Simulation summary

Within r2SCAN, Ga2CuPt2La [Cmmm, orthorhombic] is found to have an unscreened intraband plasma energy of 5.20 eV, a minimum Drude plasma frequency over polarization directions of 3.84 eV, a lowest volume plasmon energy E_p of 13.92 eV, a −ε′/ε″ (633 nm) of 0.39, a fraction of incident sunlight absorbed by an opaque specimen of 38 % and a T_lum (film thickness 10 nm) of 38 %.
Ga2Zn3Y [C2/m, monoclinic] was studied in r2SCAN, where its unscreened intraband plasma energy equals 4.20 eV, its minimum Drude plasma frequency over polarization directions equals 3.76 eV, its lowest volume plasmon energy E_p equals 13.57 eV, its fraction of incident sunlight absorbed by an opaque specimen equals 40 %, its T_lum (film thickness 10 nm) equals 16 % and its width of the hyperbolic region equals 0.00 eV.
PdMn4Ta5 [P4/mmm, tetragonal] was studied in r2SCAN, where its unscreened intraband plasma energy equals 3.30 eV, its minimum Drude plasma frequency over polarization directions equals 2.12 eV, its lowest volume plasmon energy E_p equals 17.25 eV, its fraction of incident sunlight absorbed by an opaque specimen equals 42 %, its T_lum (film thickness 10 nm) equals 14 % and its width of the hyperbolic region equals 0.00 eV.
Within r2SCAN, Sr2Pd2Cu [Immm] is found to have an unscreened intraband plasma energy of 4.22 eV, a minimum Drude plasma frequency over polarization directions of 3.58 eV, a lowest volume plasmon energy E_p of 7.12 eV, a −ε′/ε″ (633 nm) of 0.21, a fraction of incident sunlight absorbed by an opaque specimen of 48 % and a T_lum (film thickness 10 nm) of 43 %.
Ba2Pd4SnSb3 [P-4m2] was studied in r2SCAN, where its unscreened intraband plasma energy equals 4.21 eV, its minimum Drude plasma frequency over polarization directions equals 2.54 eV, its lowest volume plasmon energy E_p equals 11.91 eV, its −ε′/ε″ (633 nm) equals 0.80, its fraction of incident sunlight absorbed by an opaque specimen equals 42 % and its T_lum (film thickness 10 nm) equals 57 %.
Within r2SCAN, MgHfZn17 [R3m] is found to have an unscreened intraband plasma energy of 4.00 eV, a lowest volume plasmon energy E_p of 12.67 eV, a −ε′/ε″ (633 nm) of 0.04, a fraction of incident sunlight absorbed by an opaque specimen of 31 %, a T_lum (film thickness 10 nm) of 10 % and a width of the hyperbolic region of 0.00 eV.
Zn3Rh4As [P4/mmm, tetragonal] was studied in r2SCAN, where its unscreened intraband plasma energy equals 4.16 eV, its minimum Drude plasma frequency over polarization directions equals 3.95 eV, its lowest volume plasmon energy E_p equals 19.28 eV, its fraction of incident sunlight absorbed by an opaque specimen equals 45 %, its T_lum (film thickness 10 nm) equals 21 % and its width of the hyperbolic region equals 0.00 eV.
Within r2SCAN, YPd9Al2 [P4/mmm] is found to have an unscreened intraband plasma energy of 3.85 eV, a minimum Drude plasma frequency over polarization directions of 3.15 eV, a fraction of incident sunlight absorbed by an opaque specimen of 41 %, a T_lum (film thickness 10 nm) of 19 %, a width of the hyperbolic region of 0.00 eV and an average interband ε₂ between 800 and 2500 nm of 36.
Within r2SCAN, Y2Ni3IrP4 [P-4m2] is found to have an unscreened intraband plasma energy of 3.52 eV, a minimum Drude plasma frequency over polarization directions of 3.02 eV, a lowest volume plasmon energy E_p of 19.28 eV, a fraction of incident sunlight absorbed by an opaque specimen of 46 %, a T_lum (film thickness 10 nm) of 24 % and a width of the hyperbolic region of 0.00 eV.
Within r2SCAN, Al3AuHf2 [R-3m, rhombohedral] is found to have an unscreened intraband plasma energy of 3.84 eV, a minimum Drude plasma frequency over polarization directions of 3.72 eV, a lowest volume plasmon energy E_p of 17.48 eV, a fraction of incident sunlight absorbed by an opaque specimen of 44 %, a T_lum (film thickness 10 nm) of 22 % and a width of the hyperbolic region of 0.00 eV.
Co2Fe3Ti4 [P-3m1, trigonal] was studied in r2SCAN, where its unscreened intraband plasma energy equals 3.52 eV, its minimum Drude plasma frequency over polarization directions equals 3.31 eV, its lowest volume plasmon energy E_p equals 15.59 eV, its fraction of incident sunlight absorbed by an opaque specimen equals 44 %, its T_lum (film thickness 10 nm) equals 20 % and its width of the hyperbolic region equals 0.00 eV.
Ga16Co3Dy4 [P4/mmm, tetragonal] was studied in r2SCAN, where its unscreened intraband plasma energy equals 2.76 eV, its minimum Drude plasma frequency over polarization directions equals 1.57 eV, its lowest volume plasmon energy E_p equals 14.86 eV, its fraction of incident sunlight absorbed by an opaque specimen equals 41 %, its T_lum (film thickness 10 nm) equals 15 % and its width of the hyperbolic region equals 0.00 eV.
Within r2SCAN, PdRu2Lu3 [P4/mmm, tetragonal] is found to have an unscreened intraband plasma energy of 4.68 eV, a minimum Drude plasma frequency over polarization directions of 4.47 eV, a lowest volume plasmon energy E_p of 11.75 eV, a −ε′/ε″ (633 nm) of 0.33, a fraction of incident sunlight absorbed by an opaque specimen of 41 % and a T_lum (film thickness 10 nm) of 37 %.
Pd4AgAu5 [P4/mmm] was studied in r2SCAN, where its unscreened intraband plasma energy equals 5.61 eV, its minimum Drude plasma frequency over polarization directions equals 5.36 eV, its −ε′/ε″ (633 nm) equals 0.61, its fraction of incident sunlight absorbed by an opaque specimen equals 34 %, its T_lum (film thickness 10 nm) equals 30 % and its width of the hyperbolic region equals 0.00 eV.
Ti2V4Si3C3 [C2/c] was studied in r2SCAN, where its unscreened intraband plasma energy equals 3.27 eV, its minimum Drude plasma frequency over polarization directions equals 1.84 eV, its lowest volume plasmon energy E_p equals 21.11 eV, its fraction of incident sunlight absorbed by an opaque specimen equals 46 %, its T_lum (film thickness 10 nm) equals 26 % and its width of the hyperbolic region equals 0.00 eV.
YLaPSe [R3m, rhombohedral] was studied in r2SCAN+rVV10, where its unscreened intraband plasma energy equals 4.31 eV, its minimum Drude plasma frequency over polarization directions equals 3.90 eV, its lowest volume plasmon energy E_p equals 1.64 eV, its transparency bandwidth above the plasmon resonance equals 0.49 eV, its fraction of incident sunlight absorbed by an opaque specimen equals 57 % and its T_lum (film thickness 10 nm) equals 76 %.
Au3Bi2Sb [Cmcm] was studied in r2SCAN+rVV10, where its unscreened intraband plasma energy equals 6.80 eV, its minimum Drude plasma frequency over polarization directions equals 6.48 eV, its lowest volume plasmon energy E_p equals 11.24 eV, its −ε′/ε″ (633 nm) equals 0.68, its fraction of incident sunlight absorbed by an opaque specimen equals 26 % and its T_lum (film thickness 10 nm) equals 28 %.
Within r2SCAN, SnGa8Zn6 [R-3, rhombohedral] is found to have an unscreened intraband plasma energy of 6.99 eV, a minimum Drude plasma frequency over polarization directions of 5.36 eV, a lowest volume plasmon energy E_p of 13.35 eV, a −ε′/ε″ (633 nm) of 1.4, a fraction of incident sunlight absorbed by an opaque specimen of 14 % and a T_lum (film thickness 10 nm) of 9 %.
Within r2SCAN, LaScMg2Ag4 [R-3m] is found to have an unscreened intraband plasma energy of 4.22 eV, a minimum Drude plasma frequency over polarization directions of 3.66 eV, a lowest volume plasmon energy E_p of 10.44 eV, a −ε′/ε″ (633 nm) of 0.39, a fraction of incident sunlight absorbed by an opaque specimen of 37 % and a T_lum (film thickness 10 nm) of 34 %.
Within r2SCAN, Y8CN3S4 [R-3m, rhombohedral] is found to have an unscreened intraband plasma energy of 4.39 eV, a minimum Drude plasma frequency over polarization directions of 3.85 eV, a lowest volume plasmon energy E_p of 1.82 eV, a transparency bandwidth above the plasmon resonance of 0.00 eV, a fraction of incident sunlight absorbed by an opaque specimen of 60 % and a T_lum (film thickness 10 nm) of 74 %.
Pd4SnSi3 [Pm] was studied in r2SCAN, where its unscreened intraband plasma energy equals 5.24 eV, its minimum Drude plasma frequency over polarization directions equals 4.63 eV, its lowest volume plasmon energy E_p equals 17.66 eV, its fraction of incident sunlight absorbed by an opaque specimen equals 43 %, its T_lum (film thickness 10 nm) equals 22 % and its width of the hyperbolic region equals 0.00 eV.
Ga2Au2Ni [P2_1/m, monoclinic] was studied in r2SCAN, where its unscreened intraband plasma energy equals 5.41 eV, its minimum Drude plasma frequency over polarization directions equals 4.25 eV, its lowest volume plasmon energy E_p equals 11.93 eV, its −ε′/ε″ (633 nm) equals 0.38, its fraction of incident sunlight absorbed by an opaque specimen equals 32 % and its T_lum (film thickness 10 nm) equals 20 %.
Au4HfSc [P4/mmm, tetragonal] was studied in r2SCAN, where its unscreened intraband plasma energy equals 3.60 eV, its minimum Drude plasma frequency over polarization directions equals 1.50 eV, its lowest volume plasmon energy E_p equals 10.90 eV, its fraction of incident sunlight absorbed by an opaque specimen equals 51 %, its T_lum (film thickness 10 nm) equals 21 % and its width of the hyperbolic region equals 0.33 eV.
Rh2Sc5 [C2/c, monoclinic] was studied in r2SCAN, where its unscreened intraband plasma energy equals 1.61 eV, its minimum Drude plasma frequency over polarization directions equals 1.38 eV, its lowest volume plasmon energy E_p equals 12.21 eV, its −ε′/ε″ (633 nm) equals 0.05, its fraction of incident sunlight absorbed by an opaque specimen equals 46 % and its T_lum (film thickness 10 nm) equals 31 %.